Calculated properties

PW6B95-D3(BJ)//ωB97X-D3(BJ) predicts that the gas-phase abstraction Rh(EtCp)(CO)2 + Cl → Rh(cyclo[C(CHCH3)CHCHCHCH])(CO)2 + HCl (remark: the same calculation in ωB97M-V missed its lab check on transition metals' reaction enthalpies) has an enthalpy of reaction at 298 K of -72.0 kJ/mol.
hybrid DFT (HSE06) predicts that a near-interface V_In in a pseudomorphic In0.5Ga0.5As/InP(001) heterostructure (in the InP, 0.8 Å away from interface 1, site bonded to 2 arsenic and 2 phosphorus atoms) (remark: one site in one model; one charge is only metastable; the defect moves or rebonds away from this site; not converged with the cell's size; this method missed its lab check; includes rebonding) has a ΔQ (+1/-2) of 18.2 amu^½ Å.
hybrid DFT (HSE06) gives Al on Ga's site next to a vacancy of Ga in wurtzite GaN (P63mc) (net spin 2 μB at charge -1 and 1 μB at charge -2) (remark: the carrier changes its orbital on the way; such barriers missed their lab check, and real ones can be far lower) an electron capture barrier from Marcus theory (initial charge state -1) of 0.33 eV and a Marcus activation energy for hole capture by the defect in charge state -2 of 0.70 eV.
ωB97M-V/C-PCM//B3LYP-D4 predicts that the aqueous cleavage of the Ge-Ge bond of GeH2-Ge on an edge of a ten-atom cage cut from germanium and capped with H, as on a (100) face (a cluster model of germanium) by water (model with 3 extra explicit waters, reacting directly in pure water without forming an adduct) (remark: this method missed its lab check; the change with temperature is unreliable; rough, as its top isn't a saddle; ωB97M-V's barriers for Ge and SiGe are far above those from measured etch rates) has a log10 of the per-bond transition state theory rate in s⁻¹ at 80 °C in pure H2O of -14.2 and a log10 of the per-bond transition state theory rate in s⁻¹ at 160 °C in pure H2O of -10.6.
r2SCAN+rVV10 gives Li/Nb co-substituted GaN in the layered hexagonal phase, kept flat, with cation-site fractions of 4.17% and 4.17%, respectively (fully relaxed, single Ga44Li2Nb2N48 SQS) a volume per cation of 22.34 Å3 and a c/a ratio of 1.421.
PBE0-D3(BJ)/SMD//B3LYP-D4 gives the aqueous cleavage of the Si-As bond of SiF3-AsH2 (a cluster model of arsenic-doped silicon) by OH⁻ (3 further explicit waters, etchant at 1 mol/L, associative path) (remark: this method missed its lab check; the change with temperature is unreliable) a per-bond log10 TST rate (rate in s⁻¹) for 1 M etchant at T = 80 °C of 5.3.
rev-vdW-DF2 predicts that SiH3CH3* → CH3* + SiH3* on tetragonal MoSi2(112) (Si-terminated) with 16.9 F/nm² preadsorbed (supercell area of 1.24 nm²) (remark: this method missed its lab check on clean surfaces' barriers; the surface itself rearranges; the layer has a lower arrangement that the search missed; the layer rearranges into a higher form than its reference, and a lower one may exist; may include a further rebuilding of the surface) has a barrier height from the adsorbed reactant to the transition state of 3.51 eV.
hybrid DFT (HSE06) predicts that Si replacing Ga near the interface of SiO2 on the polar GaN surfaces (interface 1: Ga-polar GaN(0001) against SiO2, site 3.3 Å into GaN with 4 N neighbours) (remark: one site in one model; shallow levels aren't counted) has a preferred charge state in the p-type limit (Fermi level at the GaN VBM) of 1 e and a most stable defect charge when the Fermi energy is at the bottom of the GaN conduction band of 0.00 e.